At the DFT (PBEsol) level, aluminum tantalate (AlTaO4) [C2/c] shows a relative energy E_rel (reference: P-4m2 structure) of -152.0 meV/atom.

At the PET-OMAD-S (machine-learned potential) level, ordered Mg0.25Cd0.5Zn0.25S [P3m1] shows a formation enthalpy of -0.9 eV atom⁻¹.